Calculated properties

O_i defect in amorphous In-Ga-Zn oxide, cation ratio In:Ga:Zn = 2:1:1 (at a site where it rests at charge 0 as a peroxide ion, with O bonded to In at 2.18 Å, Ga at 2.19 Å, In at 2.24 Å, and O bonded to In at 2.11 Å) was studied in r2SCAN (remark: a learned potential made the glass; not checked against measurements, and a related check on crystals missed; a single hole may be bound too weakly; one site in one model; a lower form of another sort isn't counted), where its acceptor level (0/-) below E$_c$ equals 0.20 eV, its double acceptor level (-/2-) below E$_c$ equals 1.12 eV, its acceptor level (0/-) above E$_v$ equals 1.05 eV and its double acceptor level (-/2-) above E$_v$ equals 0.13 eV.
Within HSE06, S on O's site next to interstitial Na in α-quartz SiO2 (P3221) (charge 0, spin 1/2, about C1 symmetry, nucleus: O with 2 Si at 1.59 to 1.70 Å and 1 Na at 2.17 Å, 1.7 Å from the atom with the most spin) is found to have a p-projected spin magnetization within the atom's PAW sphere of 0.009 electrons.
Within r2SCAN, the nitrogen–nitrogen complex (N$_{\mathrm{O}}$–N$_{\mathrm{O}}$) in bixbyite yttrium sesquioxide (charge +3, C1 symmetry, atom: one of the defect's two N, with 1 N and 3 Y as neighbours) is found to have an Einstein wavenumber ν̃_E in the stiffest direction with the remaining atoms held fixed of 1332 cm-1, an Einstein-oscillator wavenumber ν̃_E for one atom vibrating along its second-stiffest axis in an otherwise rigid lattice of 348 cm-1 and a ν̃_E (softest axis, all other atoms fixed) of 159 cm-1.
Within RPBE ΔSCF on r2SCAN+rVV10 geometries, an F atom (bonded to 3 Co of the surface) of the adsorbed product of the step WF6 → WF5* + F* on clean Co(0001) (surface coverage 1.19 nm⁻²) (remark: not checked against measurements; the product may have lower forms) is found to have a BE(F 1s) + Φ(adsorbate-free surface) − BE(F 1s, F bonded to W in WF$_6$ gas) of -4.60 eV.
Within r2SCAN+rVV10//rev-vdW-DF2, SiH$_3$N(CH$_3$)$_2$(ads) → SiH$_2$N(CH$_3$)$_2$(ads) + H(ads) on Si-terminated PtSi(011), axes b < a < c, at an F precoverage of 5.1 nm⁻² (1.58 nm² of surface per periodic cell) (remark: the same calculation in rev-vdW-DF2 missed its lab check on clean surfaces' barriers; the surface itself rearranges; the layer rearranges into a higher form than its reference, and a lower one may exist; any barrier to entering the layer is left out; DFT didn't follow the whole path) is found to have an E$_{TS}$ relative to the gas-phase reactant of -0.36 eV.
Within HSE06 ΔSCF on r2SCAN+rVV10 geometries, an S atom (in F2S, which has no bond to the surface; bonded to 2 F) of reacted SF4 (split into F2S (with no bond to the surface) and 2 × F (on Si)) on Cl-terminated Si(100)-(2×1) (one Cl per dimer atom) (surface coverage 0.85 nm⁻²) (remark: its lab check passed, but had no case like this; other products may be lower; less sure, as electrons probably drifted into a level that the hole pulls down) is found to have a S 2p3/2 core-level binding energy (CLBE, from the surface's pre-adsorption vacuum level, aligned to one measured peak) of 171.76 eV.
Pbca-phase HfO$_2$:La (La on 6.25% of cation sites) with compensating vacancies on 1.56% and further uncompensated vacancies on 1.56% of O sites (zero stress, one Hf$_{30}$La$_2$O$_{62}$ special quasirandom structure (SQS)) was studied in LDA (remark: not checked against measurements), where its E − E_Pca2_1 equals -12.6 meV per formula unit.
Be on Zr's site in monoclinic ZrO2 (P21/c) (charge -2, C1 symmetry) was studied in HSE06 at r2SCAN's lattice, where its average Be–O bond length over 3 bonds to the defect Be equals 1.549 Å.
Within harmonic transition-state theory on RPBE//rev-vdW-DF2, the reaction Ru(C2H5)Cp(CO)2* → Ru(C2H4)Cp(CO)2* + H* on Ru(10-15) precovered with 8.9 CO per nm² (1.69 nm² cell) (remark: any barrier to entering the layer is left out; may be too fast, as any rise to the separated fragments isn't counted) is found to have a log10 of the unblocked reaction probability per gas-surface encounter at 300 °C (no blocking by the layer) of -37.2.
A B atom (in BCl2; bonded to 2 Cl, and to O of the surface) of the adsorbed product of the step BCl3 → BCl2* + Cl* on bare, unpassivated (0001) surface of the α polymorph of Al$_2$O$_3$ (surface coverage 0.73 nm⁻²) was studied in PBEsol ΔSCF on r2SCAN+rVV10 geometries (remark: not checked against measurements; the product may have lower forms; less sure, as electrons probably drifted into a level that the hole pulls down), where its B 1s core-level shift with respect to B bound to 3 Cl atoms in gaseous BCl$_3$ equals -0.43 eV.
SiIN(C(CH3)(NCH(CH3)2))(CH(CH3)2) adsorbed on Ni/Si-terminated NiSi(010) (axes b < a < c) was studied in rev-vdW-DF2 (remark: this method missed its lab check), where its formation energy against CH$_4$(g), NH$_3$(g), SiH$_4$(g), HI(g) and H$_2$(g) equals 3.28 eV.
Within r2SCAN, an O atom (bonded to 1 Ga and 3 Zn; 3.44 Å from the defect) at interstitial H (charge +1; as a hydroxyl; nearest metals Zn at 2.4 Å, Zn at 2.4 Å, Zn at 2.6 Å, Ga at 2.7 Å and Zn at 2.7 Å) in amorphous gallium zinc oxide with an atomic Ga:Zn ratio of 1:1 (remark: such values missed their lab check; a learned potential made the glass; includes a lasting rearrangement of the glass) is found to have a ¹⁷O quadrupolar coupling constant C_Q of 0.90 MHz and a quadrupolar asymmetry of 0.72.
Hhfac (enol tautomer)/clean Ti(0001) (coverage 0.84 × 10¹⁴ cm⁻², molecular state) was studied in r2SCAN+rVV10 (remark: the slab's magnetism is unchecked; the slab's magnetism is probably much exaggerated; at best metastable, as a reacted form is lower in r2SCAN+rVV10; some Bader basins are ill defined), where its Bader net charge on the adsorbed molecule or its fragments equals -2.70 e.
Within transition-state theory with Eckart tunneling on ωB97M-V//ωB97X-D3(BJ), the Ga(CH$_3$CH)(C$_2$H$_5$)$_2$ + CHF$_3$ abstraction channel of the gas-phase Ga(C$_2$H$_5$)$_3$ + CF$_3$ reaction is found to have a log₁₀[k$_∞$(100 °C)/(cm³ molec⁻¹ s⁻¹)] of -16.1, a log₁₀[k$_∞$(200 °C)/(cm³ molec⁻¹ s⁻¹)] of -15.7, a log₁₀[k$_∞$(300 °C)/(cm³ molec⁻¹ s⁻¹)] of -15.4 and a log₁₀[k$_∞$(400 °C)/(cm³ molec⁻¹ s⁻¹)] of -15.2.
an O vacancy near the interface of nitrided SiO2 on Si0.75Ge0.25(110) strained to Si (site in the amorphous SiO$_2$ film, 3.4 Å off interface 1, CN = 2 (Si)) was studied in r2SCAN (remark: one site in one model; the same calculation in HSE06 missed its lab check), where its effective electron correlation energy, U_eff, of the defect in charge state +1 equals -1.53 eV.
Within r2SCAN+rVV10, the etch step (*N)2(*NH)Si(OH) + H2O(g) → (*N)(*NH)Si(OH)2 + *NH (H2O breaking the Si-N back bond (to *N), with a neighbouring group of the surface as the proton's relay) on β-Si$_3$N$_4$(0001) with a mixed termination of 6.0 OH nm⁻² and 6.0 NH nm⁻² (computational cell spanning 1.50 nm² in the surface plane) (remark: the surface is metastable, as it has a lower form) is found to have a change in surface-normal dipole per cell with products adsorbed vs. the pre-reaction surface (outward positive) of 0.54 e Å.